Within PBEsol+DMFT, In12Mn in Im-3, #204 is found to have a largest long-lived d-shell local moment in the paramagnetic state of 3.676 Bohr magnetons and a largest equal-time local magnetic moment of any d shell of 3.789 Bohr magnetons.
Within GFN1-xTB (tight binding), a sheet of NbS2 is found to have a lowest optical-branch frequency at the BZ center (negative for an imaginary mode) of 126.1 cm-1.
Within PET-MAD-S 1.6 (machine-learned potential), AlAs4Ga2In in P-42m, #111 is found to have a G_Hill of 35.58 GPa, an E_VRH of 89.66 GPa, an elastic tensor component C11 of 94.08 GPa, an elastic tensor component C12 of 45.61 GPa, an elastic tensor component C13 of 46.47 GPa and an elastic tensor component C33 of 95.54 GPa.
GeO8Pb2Zn2 in C2/m, #12 (on the lattice of Zn2Sn2GeO8) was studied in DFT-LDA, where its CBM effective mass equals 0.14 mₑ.
VMnCo6 in P-6m2 was studied in PET-OMat-S (machine-learned potential), where its E_f equals -0.08 eV/atom.
CaGa2MgNi in P4/mmm, #123 (at 1.5 GPa) was studied in DFT-LDA, where its cell volume per atom equals 18.6 Å³ per atom.
Within vdW-DF-cx, LuPd3Au in P-1 is found to have a D(E) averaged from about 0.4 eV below to about 0.4 eV above EF of 0.530 states/eV per atom.
AsHf2KO6 in Amm2, #38 (at 6 GPa) was studied in r2SCAN meta-GGA, where its cell volume per atom equals 13.3 Å³ per atom.
Cu6GaSb in Pmm2, #25 was studied in PET-OMat-S (machine-learned potential), where its G_Hill equals 35.64 GPa, its E_VRH equals 96.06 GPa, its νH equals 0.347, its isotropic aggregate VP equals 4.191 km/s, its isotropic aggregate VS equals 2.026 km/s and its Debye temperature derived from elastic moduli equals 283.4 K.
BaCuSnF6 in C2 was studied in r2SCAN meta-GGA, where its cell volume per atom equals 18.0 Å³ per atom.
Within MACE-MPA-0 (machine-learned potential), Zr2IrCo in R-3m is found to have a cell volume per atom of 17.5 Å³ per atom.
Bi2Rh in C2/m, #12 was studied in SevenNet-l3i5 (machine-learned potential), where its G_Hill equals 11.31 GPa, its E_VRH equals 31.32 GPa, its νH equals 0.384, its isotropic aggregate VP equals 2.320 km/s, its isotropic aggregate VS equals 1.006 km/s and its Debye temperature derived from elastic moduli equals 114.5 K.
Al10Co3NiTi2 in Amm2, #38 (+1.6% uniaxial strain along [010]) was studied in HSE06 hybrid DFT, where its cell volume per atom equals 13.6 Å³ per atom.
S2SeZn3 in P-4m2, #115 was studied in DFT (PBEsol), where its median photon energy of the optical transitions equals 5.777 eV.
CrPb4S2Te3 in I4mm, #107 was studied in PET-OMat-S (machine-learned potential), where its E_f equals -0.32 eV/atom.
HfPtTi2 in Ama2, #40 was studied in r2SCAN+rVV10, where its D(E) averaged from about 0.2 eV below to about 0.2 eV above EF equals 1.150 states/eV per atom.
Within DFT (PBEsol), Ta3Ir4Al in P4/mmm is found to have an E_f of -0.71 eV/atom.
NaSbSr in P63/mmc, #194 (-0.5% uniaxial strain along [1-100]) was studied in r2SCAN meta-GGA, where its E_strain equals 0.049 meV atom⁻¹ and its uniaxial stress (tension positive) equals -0.094 GPa.
BrCrTe in C2/m, #12 was studied in r2SCAN+rVV10, where its cell volume per atom equals 26.7 Å³ per atom.
InGa2Al2P5 in C222 was studied in DFT (PBEsol) (remark: doubtful: it relaxed to a cell whose proportions differ from the given one's by over 8%), where its hole effective mass (harmonic mean over directions) equals 0.281 mₑ and its E − E(I-4m2 ordering) equals -3.758 meV atom⁻¹.
Within HSE12s+SOC, As3In5PSb in Imm2, #44 is found to have a calculated energy gap of 0.23 eV.
Within DFT (PBEsol), PX-phase O3PbTi is found to have a calculated energy gap of 2.18 eV.
PtCo7 in P-6m2 was studied in HSE06 hybrid DFT, where its calculated energy gap equals 0.00 eV.
Within DFT-LDA, CrMn3Ta2 in R-3m, #166 (spins 120° order) (remark: doubtful) is found to have a D(E) averaged from about 0.2 eV below to about 0.2 eV above EF of 1.722 states/eV per atom and an energy relative to the ferromagnetically initialized state of -0.002 meV per Mn atom.